[optB88-vdW//rev-vdW-DF2] adsorbed CH on Ru(0001) (remark: the same calculation in rev-vdW-DF2 missed its lab check): E_f (vs. CH4(g), H2(g)) = 0.49 eV
[optB88-vdW//rev-vdW-DF2] cyclic CH(SiH2)CHCHCHCH adsorbed on Si-terminated NbSi2(10-12) (remark: the same calculation in rev-vdW-DF2 missed its lab check): formation energy referenced to gas-phase SiH4, CH4 and H2 = 4.12 eV
[RPBE//rev-vdW-DF2] CH2C(CH)NCH on Si-terminated CoSi2(111) (remark: the same calculation in rev-vdW-DF2 missed its lab check): formation energy referenced to gas-phase CH4, NH3 and H2 = 6.74 eV
[rev-vdW-DF2] CCHCHCCHC on the silicon-terminated (021) surface of C49-phase TiSi2 (lattice parameters a < c < b) (remark: this method missed its lab check): E_f (vs. CH4(g), H2(g)) = 6.98 eV
[DD-PBE0] one added water molecule (whole or as two hydroxyls) in amorphous In-Ga-Zn oxide (In:Ga:Zn = 3:1:1), at a site beside a void where it rests at charge 0 as two hydroxyls, with O bonded to Zn at 2.04 Å, Zn at 2.08 Å, Zn at 2.12 Å, and O bonded to Ga at 2.10 Å, In at 2.12 Å, Zn at 2.12 Å, Fermi level at the conduction band minimum, against water vapour (remark: a learned potential made the glass; not checked against measurements, and a related check on crystals missed; without dispersion; one site in one model): defect formation energy, q = 0 = -0.82 eV
[rev-vdW-DF2] Ni(CH2CHCH2)Cp adsorbed on Si-terminated NiSi2(111) (remark: this method missed its lab check): formation energy (against Ni(CH2CHCH2)Cp(g)) = -1.72 eV, energy of formation from Ni(s), CH4(g) and H2(g) = 8.09 eV
[rev-vdW-DF2] Ir(CH3C(O)CC(CH3)O)(CO)2 adsorbed on Ir(211) (remark: this method missed its lab check; some starts fell apart, so it may be short-lived): E_f (vs. Ir(s), CH4(g), H2O(g), H2(g)) = 5.69 eV
[HSE06] interstitial Cl in amorphous In-Ga-Zn oxide (In:Ga:Zn = 2:1:1), at a site where it rests at charge -1 as a chloride ion, with Cl bonded to Zn at 2.34 Å, Zn at 2.37 Å, Ga at 2.69 Å, Fermi level at the conduction band minimum, against ½Cl2 (remark: a learned potential made the glass; not checked against measurements; one site in one model): defect formation energy, q = -1 = -0.40 eV
[r2SCAN] interstitial-type H defect near the boundary of non-crystalline HfO2 on non-crystalline InGaZn4O7, depth 2.7 Å in a-HfO2 from interface 1, 1 O bonds at charge +1, 1 Ga + 1 Zn bonds at charge -1, Fermi level at the a-InGaZn4O7 valence-band maximum, referenced to H2 molecules (remark: one site in one model; its depth differs with its charge; not checked against measurements): formation energy (q = -1) = 2.68 eV
[HSE06 (relaxed in HSE06)] interstitial F in amorphous InGaZnO4 of low density (4.75 g/cm³), at a site where it rests at charge -1 as a fluoride ion, with F bonded to Zn at 1.95 Å, In at 2.25 Å, Fermi level at the conduction band minimum, against ½F2 (remark: a learned potential made the glass; not checked against measurements; one site in one model): defect formation energy, q = -1 = -3.05 eV
[optB88-vdW//rev-vdW-DF2] Mo(110) with adsorbed AlH(N(CH3)3) (remark: the same calculation in rev-vdW-DF2 missed its lab check): E_f (vs. Al(s), CH4(g), NH3(g), H2(g)) = 0.04 eV
[HISS] intact H2 molecule in the interstitial space of amorphous In–Ga–Zn oxide (In/Ga/Zn = 1/1/4), mean of sites neighboring voids, ε_F at the CBM, chemical potential set by H2 gas (remark: a learned potential made the glass; not checked against measurements): defect formation energy ΔE_f (charge state 0, H2 not dissociated) = 0.16 eV
[optB88-vdW//rev-vdW-DF2] CH3C(CH)C(CH2)CH2 adsorbed on Al-terminated RuAl(100) (remark: the same calculation in rev-vdW-DF2 missed its lab check): E_f (vs. CH4(g), H2(g)) = 4.87 eV
[r2SCAN+rVV10//rev-vdW-DF2] Al(N(CH3)2)I adsorbed on Al-terminated γ-TiAl(110) (remark: the same calculation in rev-vdW-DF2 missed its lab check; the slab's lower magnetic state isn't used): formation energy (reference states: Al(s), CH4(g), NH3(g), HI(g), H2(g)) = -1.43 eV
[HSE06] fluorine substituting for oxygen in amorphous Ga2O3, O site, d(Ga–O) = 1.79, 1.86, 1.98 Å in the defect-free cell, E_F = E_CBM, chemical potentials from ½F2 and ½O2 (remark: a learned potential made the glass; not checked against measurements; one site in one model): defect formation energy, q = +1 = 0.34 eV
[HISS] O at an interstitial site in amorphous In-Ga-Zn oxide (In:Ga:Zn = 3:2:1 at. ratio), at a site where it rests at charge 0 as a peroxide ion, with O bonded to In at 2.13 Å, and O bonded to In at 2.26 Å, In at 2.36 Å, In at 2.37 Å, Fermi level at the conduction band minimum, against ½O2 (remark: a learned potential made the glass; not checked against measurements, and a related check on crystals missed; one site in one model): defect formation energy, q = 0 = 0.46 eV, defect formation energy, q = -2 = -1.63 eV